Computed values

1. α-aluminum(III) oxide, C–Zn complex (C_Al–Zn_Al), charge +3, spin 3/2, about C3 symmetry, nucleus: O with 4 Al at 1.83 to 2.04 Å, 2.72 Å from the atom with the most spin, mean of 3 alike: HSE (remark: a state with opposed spins is lower; the ground state is unsure) ¹⁷O A_iso -1.14 MHz, axial component of the ¹⁷O hyperfine tensor, (A∥ − A_iso)/2 -1.47 MHz, quadrupolar coupling constant χ of oxygen-17 1.74 MHz, η_Q 0.46, Voronoi atomic spin population ρ 0.025 electrons, integrated s spin density inside the atomic PAW sphere 0.001 electrons
2. tetragonal (P42/nmc) phase of HfO2 doped with Ba on 6.25% of cation sites, with 3.12% of the O sites vacant for charge compensation, epitaxially strained to the (001) plane of the polar phase at -2% biaxial strain, in its own lowest-energy orientation, single Hf30Ba2O62 SQS: r²SCAN+rVV10 (remark: this method missed its lab check; the tetragonal cell is distorted, and is tetragonal only on average) mean static relative permittivity at constant strain 25.1, out-of-plane static dielectric constant at fixed strain, with the fourfold axis along the film normal 22.1, ε_min^S (static, smallest principal value) 21.3, intermediate principal component of the static permittivity tensor (clamped) 26.7, maximum principal value of the clamped static dielectric tensor (constant strain) 27.3